First-principles data

Formula & Space group & Theory & Lightness in the CIE L*a*b* color space & CIE a* & b* & Chroma (C*$_{ab}$) \\
\hline
tetragonal Ir$_{4}$Nb$_{3}$Ti & #123 & DFT (r2SCAN) & 80 & -1 & -3 & 3 \\